{"compound": "bare Mo(110) versus amorphous Si3N4 with surface densities of 4.3 nm⁻² NH2 and 4.3 nm⁻² NH", "system": "initial uptake of Mo(CO)6 after the inhibitor hexafluoroacetylacetone (enol) (100 Pa; a full layer wherever it stays), precursor at 10 Pa", "method": "transition-state theory on rev-vdW-DF2//r2SCAN+rVV10 (no better than guessing on published processes)", "remark": "this method missed its lab check on sticking probabilities; first steps on ideal surfaces, not a film's selectivity; one patch of a glass that a learned potential made; the slab has a lower form; this approach missed its lab check on selectivity; uptake on Mo(110) is rough", "log10 of the uptake rate ratio of Mo(110) to Si3N4 at 150 °C": -22.8, "log10 of the uptake rate ratio of Mo(110) to Si3N4 at 250 °C": -18.8, "log10 of the uptake rate ratio of Mo(110) to Si3N4 at 350 °C": -16.1}